DFT (r2SCAN) run on KPSn (P63mc, No. 186) finished: ion-clamped dielectric constant (r²SCAN) = 7.78
DFT (r2SCAN) run on B2BeC2 (Cc, No. 9) finished: ion-clamped dielectric constant (r²SCAN) = 7.25
DFT (r2SCAN) run on cubic CsK2Sb finished: ion-clamped dielectric constant (r²SCAN) = 6.09
DFT (r2SCAN) run on F7K3Mg2 (I4/mmm, No. 139) finished: ion-clamped dielectric constant (r²SCAN) = 2.00